Simulation summary

* MgPt9Zr2 [P4/mmm], +2% biaxial strain in the (110) plane: r2SCAN+D3(BJ)+SOC density of states within about 0.4 eV of the Fermi level 0.537 states/eV per atom
* FeCoMn [Pnma], -1% uniaxial strain along [010]: hybrid DFT (HSE06) density of states within about 0.4 eV of the Fermi level 0.614 states/eV per atom, energy relative to the unstrained cell 1.759 meV/atom, uniaxial stress, positive in tension -5.575 GPa
* Co4GePtSi4V2 [I4mm], at 2.5 GPa: DFT (r2SCAN) density of states within about 0.4 eV of the Fermi level 0.403 states/eV per atom, spin polarisation near the Fermi level 24.75 %, largest spin moment on one atom 0.735 μB
* AgFe3Ti8 [P4/mmm]: DFT (PBEsol) density of states within about 0.4 eV of the Fermi level 0.984 states/eV per atom
* SiCoGe [Pnma], +2% uniaxial strain along [010]: DFT (PBEsol) density of states within about 0.4 eV of the Fermi level 0.603 states/eV per atom, energy relative to the unstrained cell 2.885 meV/atom, uniaxial stress, positive in tension 3.356 GPa
* TiPtSe4 [P-3m1], on the lattice of TiPtS4: r2SCAN+D3(BJ) density of states within about 0.4 eV of the Fermi level 0.261 states/eV per atom
* AuCd2In2Ru [P4/mmm]: DFT (r2SCAN) (remark: doubtful) density of states within about 0.4 eV of the Fermi level 0.498 states/eV per atom
* Au2Ba3P4Zn2 [P-3m1], -1% biaxial strain in the (0001) plane: DFT (PBEsol) density of states within about 0.4 eV of the Fermi level 0.210 states/eV per atom, mean in-plane stress, positive in tension -1.192 GPa
* CoIn6NiPd4 [I4/mmm]: DFT (r2SCAN) density of states within about 0.4 eV of the Fermi level 0.332 states/eV per atom, spin polarisation near the Fermi level -12.69 %, largest spin moment on one atom 1.616 μB
* SSe7Sn2Ti2 [P3m1]: r2SCAN+D3(BJ) density of states within about 0.4 eV of the Fermi level 0.413 states/eV per atom
* Pb3Ti5 [P63/mcm], +2.4% uniaxial strain along [0001]: DFT (LDA) density of states within about 0.4 eV of the Fermi level 1.148 states/eV per atom
* CdMnNi2 [I4/mmm]: PBEsol+SOC density of states within about 0.4 eV of the Fermi level 0.444 states/eV per atom, largest spin moment on one atom 3.501 μB, largest orbital moment on one atom, in size 0.013 μB
* Ba5Cd5Zn [Amm2], -1% biaxial strain in the (001) plane: r2SCAN+SOC density of states within about 0.4 eV of the Fermi level 0.865 states/eV per atom
* C2MoNb [P-6m2]: DFT (LDA) density of states within about 0.4 eV of the Fermi level 0.527 states/eV per atom
* AsB2In4N5 [P3m1]: DFT (LDA) density of states within about 0.4 eV of the Fermi level 0.181 states/eV per atom
* Cu7Pd2Sn3 [Imm2], on the lattice of Ni2Cu7Sn3: HISS density of states within about 0.4 eV of the Fermi level 0.226 states/eV per atom